First-principles data

We ran r2SCAN on r2SCAN+rVV10 geometries on an N atom (in H8NSi3; bonded to 3 Si) of reacted trisilylamine (split into H8NSi3 (on O) and H (on Ga)) on amorphous InGaZnO4 with 6.9 OH per nm² (coverage 0.86 per nm²) (remark: one small patch, and a learned potential made the glass; the surface is metastable, as it has a lower form; other products may be lower) and found that its Bader charge of N (ground state) is -2.31 e, its Bader charge of N (with the core hole, counting its charge) is -1.73 e and its adsorbate's gain of Bader electrons with the core hole (which overstates the charge transfer) is 0.12. When an N atom (in H7NSi3; bonded to 3 Si, and to Si of the surface) of reacted trisilylamine (split into H7NSi3 (on Ni and Si), H (on Si) and H (on Ni)) on clean (010) face of orthorhombic NiSi (Pnma, shortest axis b) (adsorption density 0.89 nm⁻²) is calculated with r2SCAN on r2SCAN+rVV10 geometries (remark: the thin slab distorts; the surface is metastable, as it has a lower form; other products may be lower), the Bader charge of N (ground state) is -2.36 e, the Bader charge of N (with the core hole, counting its charge) is -1.82 e and the adsorbate's gain of Bader electrons with the core hole (which overstates the charge transfer) is 0.72. We ran r2SCAN on r2SCAN+rVV10 geometries on an N atom (bonded to 2 C and Si, and to Al of the surface) of intact adsorbed SiH(NMe2)3 on amorphous Al2O3 with 7.2 OH per nm² (coverage 0.90 per nm²) (remark: one small patch, and a learned potential made the glass; the surface is metastable, as it has a lower form) and found that its Bader charge of N (ground state) is -1.55 e, its Bader charge of N (with the core hole, counting its charge) is -1.34 e and its adsorbate's gain of Bader electrons with the core hole (which overstates the charge transfer) is 0.11. We ran r2SCAN on r2SCAN+rVV10 geometries on an N atom (bonded to 2 N) of intact adsorbed benzotriazole on bare Si(100) in the p(2×2) buckled-dimer reconstruction (adsorption density 0.85 nm⁻²) (remark: less sure, as electrons probably drifted into a level that the hole pulls down) and found that its Bader charge of N (with the core hole, counting its charge) is -0.36 e and its adsorbate's gain of Bader electrons with the core hole (which overstates the charge transfer) is 0.53. We ran r²SCAN on a defect pair of an Al substitutional and a N substitutional (Al(Ge)–N(Ge)) in Ge (germanium) (at the measured lattice, charge 0, atom: N with 1 Al at 2.01 Å and 3 Ge at 2.11 to 2.12 Å, part of the defect) and found that its Bader charge of N (ground state) is -1.56 e. When interstitial N (N(i)) in β-trisilicon tetranitride (net charge -1, at the N lattice position having 3 Si atoms 1.73 to 1.74 Å away) is calculated with r²SCAN, the Bader charge of N (one atom 0.0 Å from the defect's centre) is -1.57 e, the Bader charge of N (one atom 1.5 Å from the defect's centre) is -1.57 e, the Bader charge of Si (one atom 1.7 Å from the defect's centre) is 3.08 e, the Bader charge of Si (one atom 1.8 Å from the defect's centre) is 3.12 e, the Bader charge of Si (one atom 2.2 Å from the defect's centre) is 3.08 e and the Bader charge of N (one atom 2.3 Å from the defect's centre) is -2.30 e. We ran r²SCAN on the N interstitial (N(i)) in Pt (platinum) in Fm-3m, #225 (N at its preferred site, with 4 Pt in its coordination shell) (remark: run without spin, though r2SCAN would give the crystal moments) and found that its Bader charge of N is -0.67 e and its Bader volume of N is 7.0 Å³. We ran r²SCAN on an additional N atom in a-Ta36Si14N50 (in one cell, at the most stable site, with nearby atoms Si 1.74, Si 1.79, Ta 2.16, Ta 2.18 Å away) (remark: a learned potential made the glass) and found that its Bader charge of N is -2.11 e, its rough partial volume of N is 1.3 Å³ and its largest displacement of a host atom (one of Si) is 0.37 Å. We ran r2SCAN on r2SCAN+rVV10 geometries on an N atom (in C2H6N; bonded to 2 C, and to 2 Ru of the surface) of the adsorbed product of the step Ti(NMe2)4 → Ti(NMe2)3* + NMe2* on Ru(0001)-(2×2) with 0.25 ML of O in hcp sites (adsorption density 0.99 nm⁻²) (remark: the product may have lower forms) and found that its Bader charge of N (ground state) is -1.08 e, its Bader charge of N (with the core hole, counting its charge) is -1.12 e and its adsorbate's gain of Bader electrons with the core hole (which overstates the charge transfer) is 0.72. When an N atom (bonded to 2 C and Al) of intact adsorbed Al(NMe2)3 on silanol-terminated SiO2 (α-cristobalite, (101) face) with 4.9 single ≡Si–OH sites per nm² (adsorption density 0.61 nm⁻²) is calculated with r2SCAN on r2SCAN+rVV10 geometries (remark: at best metastable, as a reacted form is lower), the Bader charge of N (ground state) is -1.49 e, the Bader charge of N (with the core hole, counting its charge) is -1.29 e and the adsorbate's gain of Bader electrons with the core hole (which overstates the charge transfer) is 0.10. We ran r2SCAN on r2SCAN+rVV10 geometries on a surface N atom (bonded to 2 H and Al, and to Al of the adsorbate; accepting an H bond from N, donating 2 H bonds to N; 0.1 Å above the adsorbate-free surface's top heavy atom) beside intact adsorbed AlMe2Cl on AlN(0001), with NH2 on three in four of the top Al atoms and NH3 on the rest (coverage 1.00 per nm²) (remark: the slab has an unscreened polarization field) and found that its Bader charge of N (ground state) is -1.78 e and its Bader charge of N (with the core hole, counting its charge) is -1.51 e. We ran r2SCAN on r2SCAN+rVV10 geometries on an N atom (bonded to N and O) of intact adsorbed N2O on amorphous HfO2 bearing 6.7 OH groups per square nanometer (adsorption density 0.84 nm⁻²) (remark: one small patch, and a learned potential made the glass) and found that its Bader charge of N (ground state) is -0.02 e.